First-principles data

Formula; Symmetry; Method; Elastic Debye temperature [K]
Sr2LiAuO4; P4/mmm; PBEsol; 381.3
Hf2Pt2GaBi; P-4m2; vdW-DF3-opt1; 245.0
CaLaPTe; R3m; SG4; 279.8
TiNi5; Cmmm; PBEsol; 496.7
MgCdTe2; P4/mmm; HSE06; 236.6
BaHOI; P63mc; r2SCAN; 160.6
In3Al2PSb4; Cm; PET-OMat-S+D3(BJ) (machine-learned potential); 231.2
BaB2HfO6; R-3; r2SCAN; 399.6
Nb5Pb; Cmmm; PBEsol; 293.5
CdHgSe2; P4/mmm; PBEsol; 208.1
Cs2TeCl4I2; I4/m; r2SCAN; 122.6
Au3Ag; I4/mmm; r2SCAN; 159.0
YCo2B2; Fddd; PBEsol; 447.1
MgMoN2; R-3m; PBEsol; 761.6
Sr2ZnGeN; P21/m; HSE06; 293.8
RbPH; P1; HSE06; 151.6